Task: estimate the HSE06-D3(BJ)//r2SCAN+rVV10 result for the reaction Y* + 3 HCl(g) + PEt3(g) → Y vacancy holding 3 H + YCl3(PEt3)(g) at a top Y atom (originally bonded to 5 O) on pristine bixbyite Y2O3(111) surface (simulation cell with a 1.94 nm² cross-section parallel to the surface) (remark: not checked against measurements).
Answer: ΔE_overall per atom removed -1.85 eV

Task: estimate the HSE06-D3(BJ)//r2SCAN+rVV10 result for the reaction Ti* + 4 F* + 2 SiH4(g) → Ti vacancy + TiH2F2(g) + 2 SiH3F(g) at a top Ti atom (originally bonded to 4 O and 2 F) on anatase TiO2(101) fluorinated to 10.3 F per nm² (simulation cell with a 1.16 nm² cross-section parallel to the surface) (remark: r2SCAN+rVV10 missed its lab check on which materials etch).
Answer: ΔE_overall per atom removed 5.50 eV

Q: What does HSE06-D3(BJ)//r2SCAN+rVV10 give for the reaction Hf* + 4 F* + Htfac(g) → Hf vacancy + HfF3(tfac)(g) + HF(g) (tfac = trifluoroacetylacetonate) at a top Hf atom (originally bonded to 6 F; already out on the surface, 6.3 Å from its lattice site) on fluorinated m-HfO2(-111), F areal density 18.3 × 10¹⁴ cm⁻² (1.31 nm² cell of a rebuilt version of the surface) (remark: r2SCAN+rVV10 missed its lab check on which materials etch; the surface has many rebuilt forms, and lower ones may exist; the surface is metastable, as it has a lower form)?
A: The ΔE_overall per atom removed is 2.28 eV.

Task: estimate the RPBE//r2SCAN+rVV10 result for the reaction Zr* + 4 F* + 2 CH3CN(g) → Zr vacancy + ZrF4(CH3CN)2(g) at a top Zr atom (originally bonded to 6 F) on (100) face of β-ZrF4 (simulation cell with a 1.54 nm² cross-section parallel to the surface) (remark: not checked against measurements).
Answer: ΔE_overall per atom removed 0.03 eV

Q: What does ωB97M-V//r2SCAN+rVV10 give for the reaction Zr* + 4 F* + en(g) → ZrF4(en)(g) (en = ethylenediamine) at the added Zr atom (originally bonded to 6 F) on β-ZrF4(100) with one added ZrF4 unit (1.54 nm² cell) (remark: not checked against measurements)?
A: The ΔE_overall per atom removed is 0.14 eV.

Q: What does HSE06-D3(BJ)//r2SCAN+rVV10 give for the reaction Cd* + 2 F* + CO(g) → Cd vacancy + CdF2(CO)(g) at a top Cd atom (originally bonded to 7 F) on CdF2(111) facet (simulation cell with a 1.50 nm² cross-section parallel to the surface) (remark: not checked against measurements)?
A: The ΔE_overall per atom removed is 4.01 eV.

Task: estimate the RPBE//r2SCAN+rVV10 result for the etch reaction 1/2 La2O3(s) + 3 CH3COOH(g) → La(CH3COO)3(g) + 1.5 H2O(g) of periodic bulk crystal of La2O3 (P-3m1) (remark: only r2SCAN+rVV10 has a lab check's verdict).
Answer: ΔE_overall per atom removed -0.69 eV

Q: What does r2SCAN+rVV10 give for the reaction Sc* + 3 F* + H2O(g) → Sc vacancy + ScF2(OH)(g) + HF(g) at a top Sc atom (originally bonded to 5 F) on ScF3(100), fivefold site (simulation cell with a 1.62 nm² cross-section parallel to the surface) (remark: this method missed its lab check on which materials etch; includes a rearrangement of the surface; the vacancy's form may be peculiar to r2SCAN+rVV10)?
A: The ΔE_overall per atom removed is 6.01 eV.

Q: What does ωB97M-V//r2SCAN+rVV10 give for the etch reaction SnF4(s) + 4 HCOOH(g) → Sn(HCOO)4(g) + 4 HF(g) of periodic bulk crystal of SnF4 (I4/mmm) (remark: only r2SCAN+rVV10 has a lab check's verdict)?
A: The ΔE_overall per atom removed is 1.56 eV.

Task: estimate the ωB97M-V//r2SCAN+rVV10 result for the reaction Al* + 3 F* + 3 CH4(g) → Al vacancy + Al(CH3)3(g) + 3 HF(g) at a top Al atom (originally bonded to 6 F) on α-AlF3(01-12) at its sixfold site (1.92 nm² cell) (remark: r2SCAN+rVV10 missed its lab check on which materials etch).
Answer: ΔE_overall per atom removed 11.31 eV

Q: What does HSE06-D3(BJ)//r2SCAN+rVV10 give for the etch reaction PdCl2(s) + HI(g) → PdClI(g) + HCl(g) of periodic bulk crystal of PdCl2 (Pnnm) (remark: only r2SCAN+rVV10 has a lab check's verdict; another spin state is close in energy)?
A: The ΔE_overall per atom removed is 2.50 eV.

Task: estimate the HSE06-D3(BJ)//r2SCAN+rVV10 result for the reaction Mn* + 2 Cl* + 2 HBr(g) → Mn vacancy + MnBr2(g) + 2 HCl(g) at a top Mn atom (originally bonded to 5 Cl) on MnCl2(10-14) (1.58 nm² cell) (remark: r2SCAN+rVV10 missed its lab check on which materials etch).
Answer: ΔE_overall per atom removed 2.75 eV

Task: estimate the r2SCAN+rVV10 result for the reaction Sr* + 2 F* + 2 SiBr4(g) → Sr vacancy + SrBr2(g) + 2 SiFBr3(g) at a top Sr atom (originally bonded to 7 F) on SrF2(111) facet (simulation cell with a 1.29 nm² cross-section parallel to the surface) (remark: this method missed its lab check on which materials etch).
Answer: ΔE_overall per atom removed 4.88 eV

Task: estimate the rev-vdW-DF2//r2SCAN+rVV10 result for the etch reaction LaCl3(s) + 3 CH3COOH(g) → La(CH3COO)3(g) + 3 HCl(g) of periodic bulk crystal of LaCl3 (P63/m) (remark: only r2SCAN+rVV10 has a lab check's verdict).
Answer: ΔE_overall per atom removed 2.71 eV